Calculated properties

low-density amorphous InGaZnO₄ (4.75 g/cm³), Zn atom (bonded to 4 O; 3.80 Å from the defect) at an O vacancy holding two H (charge 0; as two H on metals; the missing O was bonded to 2 In and 1 Ga; nearest metals Ga at 1.7 Å, In at 2.0 Å, In at 2.4 Å, Ga at 3.3 Å and Zn at 3.8 Å)
functional: LAK on r2SCAN geometries
remark: such values missed their lab check; a learned potential made the glass
⁶⁷Zn quadrupole coupling constant (C_Q): -27.0 MHz